Calculated properties

Task: estimate the HSE06 hybrid DFT result for the (10-10) surface of Co1 Ga1 La3 S7 (space group P6_3) (terminated by half a layer of Co over S, S, LaS, LaS, GaS, La, S, S, S, S, La, GaS, LaS, LaS, S, S and 2 Co, from the bulk band edges).
Answer: ionization potential 6.0 eV

Task: estimate the r2SCAN meta-GGA result for the (101) surface of Mg2 P4 Si1 Sn1 (space group I-4) (terminated by half a layer of P over Mg, P and Sn, from the bulk band edges).
Answer: ionization potential 5.1 eV

Q: What does r2SCAN meta-GGA give for the (001) surface of Al1 Cu2 Ga1 Se4 (space group I-42m) (terminated by half a layer of Cu over 2 Se, from the bulk band edges)?
A: The ionization potential is 4.7 eV.

Q: What does HSE06 hybrid DFT give for the (001) surface of Cu1 La2 Sc1 Te5 (space group Cmc2_1) (terminated by half a layer of La over Te and La, from the bulk band edges)?
A: The ionization potential is 4.5 eV.

Task: estimate the HSE06 hybrid DFT result for the (11-1) surface of Cu2Al2TeS3 (space group C2) (ending in CuAlTeS over Cu, from the bulk band edges).
Answer: ionization potential 6.2 eV

Task: estimate the r2SCAN meta-GGA result for the (001) surface of Bi2 Mg1 Ni2 Zr1 (space group I-42d) (terminated by MgZrBi2 over 2 Ni, from the bulk band edges).
Answer: ionization potential 3.6 eV

Task: estimate the r2SCAN meta-GGA result for the (011) surface of Gd5 O12 Y3 (space group I2_12_12_1) (terminated by GdO3 over GdY, GdO3 and O, from the bulk band edges).
Answer: ionization potential 4.8 eV

Task: estimate the HSE06 hybrid DFT result for the (110) surface of In7GaP8 (space group F-43m) (ending in P over In4P2, from the bulk band edges).
Answer: ionization potential 5.6 eV

Q: What does r2SCAN+U give for the (201) surface of Mg4 Mn1 O5 (space group C2/m) (terminated by half a layer of O over Mg and O, from the bulk band edges)?
A: The ionization potential is 4.2 eV.

Q: What does HSE06 hybrid DFT give for the (10-1) surface of Tm(OH)2Cl (space group P21/m) (ending in O over H, from the bulk band edges) (remark: 4f levels left out)?
A: The ionization potential is 7.3 eV.

Q: What does HSE06 hybrid DFT give for the (010) surface of B4 Ba7 S13 (space group C2/c) (terminated by S over 2 S, from the bulk band edges)?
A: The ionization potential is 5.4 eV.

Task: estimate the r2SCAN meta-GGA result for the (311) surface of MgAgAs-type ErPtSb (terminated by Pt over Sb, from the bulk band edges) (remark: 4f levels left out).
Answer: ionization potential 4.5 eV